DFT results

| crystal | symmetry | case | method | remark | result |
|---|---|---|---|---|---|
| tungsten disulfide (WS2) | - | W PKA, 2H polytype, 6-fold S-coordinated, 150-atom supercell at 0 K, r2SCAN+rVV10 lattice constants, recoil along [1 -0.71 -0.29 -0.73], 24° from the nearest bond direction, impact parameter 1.0 Å to the S atom 2.2 Å ahead, single trajectory at a 18.8 eV recoil | DFT (r2SCAN) | not checked against measurements | energy stored in the relaxed damage 9.56 eV |
| cubic gallium phosphide (GaP) | F-43m | P PKA, 144-atom simulation box at 0 K, one trajectory at recoil energy 15.7 eV, 4 bonded Ga neighbours, knock-on direction tilted approx. 3° from [110] and 33° from the direction towards one of them, P atom 3.9 Å forward along the recoil axis and 0.2 Å off it | DFT (r2SCAN) | not checked against measurements | energy stored in the relaxed damage 4.31 eV |
| GaN | P63mc | recoiling N atom, wurtzite structure, bonded to 4 Ga, 192-atom cell at 0 K, kicked along [-0.37 1 -0.63 0.32], 20° from pointing at a bonded neighbour, on a line that passes 0.7 Å from the Ga atom 1.8 Å ahead, one trajectory after a recoil of 29.7 eV | DFT (r2SCAN) | not checked against measurements | energy stored in the relaxed damage 7.48 eV |
| hexagonal silicon carbide (SiC) | P63mc | C PKA, one simulation of a 22.6 eV primary knock-on atom with 4 bonds to Si on one of the crystallographically distinct 4H sites, supercell of 192 atoms at 0 K, launched away from one bonding partner roughly 3° off their axis, 68° from the direction to a bonded atom and 112° from the c axis, along a line missing the silicon atom 3.2 Å ahead by 1.6 Å | RPBE on r2SCAN geometries | not checked against measurements | energy stored in the relaxed damage 11.10 eV |
| InGaAs2 | - | Ga PKA, CuAu-ordered ZB, 4 As neighbours, 144 atoms, 0 K, E_R = 8.29 eV along [-0.75 1 0.93], 65° from the nearest bond, 2.0 Å impact parameter at the In atom 3.6 Å ahead, single run | DFT (r2SCAN) | not checked against measurements | energy stored in the relaxed damage 4.65 eV |
| MoS2 | - | recoiling Mo atom, 2H polytype, bonded to 6 S, 150-atom cell at 0 K, at r2SCAN+rVV10's lattice, kicked about 3° off the line of one of its bonds, away from that neighbour, 42° from pointing at a bonded neighbour, 47° from the c axis, on a line that passes 1.3 Å from the S atom 3.8 Å ahead, one trajectory after a recoil of 27.1 eV | HSE06 on r2SCAN geometries | not checked against measurements | energy stored in the relaxed damage 9.45 eV |
| hafnia (HfO2) | - | Hf PKA, m-phase baddeleyite, axes a < b < c, monoclinic angle 99°, bound to 7 O, 192-atom cell, 0 K, struck atom sent about 3° off [010], 38° away from pointing at a bonded neighbour, impact parameter 1.3 Å relative to the O atom 1.6 Å in front, one simulation at a recoil energy of 42.8 eV | RPBE on r2SCAN geometries | not checked against measurements | energy stored in the relaxed damage 12.77 eV |
| tungsten diselenide (WSe2) | - | W PKA, 2H, atom with 6 Se neighbours, 150-atom supercell, 0 K, lattice constants from r2SCAN+rVV10, PKA direction ≈3° from [10-10], 65° from the direction to a bonded neighbour, path passing 1.5 Å from the W atom 2.9 Å along it, one MD run with a 29.7 eV PKA | HSE06 on r2SCAN geometries | not checked against measurements | energy stored in the relaxed damage 9.64 eV |
| cubic indium phosphide (InP) | F-43m | P PKA, coordination 4 In, 144-atom box, 0 K, recoil angle ≈3° to [111] and 68° to a PKA-to-neighbor bond vector, impact parameter b = 2.2 Å for In 4.4 Å ahead | r2SCAN molecular dynamics | not checked against measurements | energy stored in the relaxed damage (after a recoil of 9.09 eV) 5.24 eV; energy stored in the relaxed damage (after a recoil of 9.95 eV) 3.78 eV |
| antimony(III) telluride (Sb2Te3) | - | Te PKA, tetradymite structure, site with 3 Sb neighbours, 140 atoms, T = 0 K, r2SCAN+rVV10 lattice, knock-on along [-0.48 1 -0.52 -0.01] at 46° to the closest bond direction, path passing 0.2 Å from the Te atom 4.3 Å ahead | r2SCAN molecular dynamics | not checked against measurements | energy stored in the relaxed damage (after a recoil of 14.3 eV) 3.42 eV |
| BN | F-43m | recoiling B atom, bonded to 4 N, 184-atom cell at 0 K, kicked about 3° off [111], 3° from pointing at a bonded neighbour, on a line that passes 0.1 Å from the N atom 1.6 Å ahead, one trajectory after a recoil of 39.1 eV | DFT (r2SCAN) | not checked against measurements | energy stored in the relaxed damage 14.63 eV |
| AlSb | F-43m | recoiling Sb atom, bonded to 4 Al, 144-atom cell at 0 K, kicked along [1 0.08 0.09], 55° from pointing at a bonded neighbour, on a line that passes 1.6 Å from the Al atom 4.9 Å ahead, one trajectory after a recoil of 14.3 eV | DFT (r2SCAN) | not checked against measurements | energy stored in the relaxed damage 7.29 eV |
| AlN | P63mc | recoiling Al atom, wurtzite structure, bonded to 4 N, 192-atom cell at 0 K, kicked about 3° off [0001], 3° from pointing at a bonded neighbour, on a line that passes 0.1 Å from the N atom 1.9 Å ahead, one trajectory after a recoil of 106 eV | DFT (r2SCAN) | not checked against measurements | energy stored in the relaxed damage 18.89 eV |
| SiO2 | - | recoiling Si atom, α-quartz structure, bonded to 4 O, 180-atom cell at 0 K, kicked about 3° off [10-10], 50° from pointing at a bonded neighbour, on a line that passes 1.0 Å from the O atom 4.0 Å ahead | r2SCAN molecular dynamics | not checked against measurements | energy stored in the relaxed damage (after a recoil of 35.7 eV) 6.28 eV; energy stored in the relaxed damage (after a recoil of 42.8 eV) 6.31 eV; energy stored in the relaxed damage (after a recoil of 51.4 eV) 9.72 eV; energy stored in the relaxed damage (after a recoil of 56.3 eV) 9.46 eV; energy stored in the relaxed damage (after a recoil of 61.6 eV) 13.94 eV |
| cubic gallium antimonide (GaSb) | F-43m | Ga PKA, one 11.9 eV recoil event along [1 1 0.17] in a 144-atom cell at 0 K, 4-fold coordinated by Sb, launched 28° from the vector to a bonded neighbour, initial line of flight passing 0.5 Å from the Ga atom 4.3 Å ahead | PBEsol on r2SCAN geometries | not checked against measurements | energy stored in the relaxed damage 3.87 eV |
| disilicon dinitride oxide (Si2N2O) | - | Si PKA, in sinoite (c < b < a), an atom bonded to 3 N and 1 O in a 200-atom cell at 0 K, recoiling along [-0.25 0.69 1], 46° off-bond, 0.5 Å from the O atom 3.3 Å ahead, one 46.9 eV recoil event | HSE06 on r2SCAN geometries | not checked against measurements | energy stored in the relaxed damage 8.14 eV |